bixbyite In2O3 (space group Ia-3, #206), Pb_{In} center, C2-symmetric In site, charge +1
functional: r²SCAN
Pb off-centering distance d_off: 0.01 Å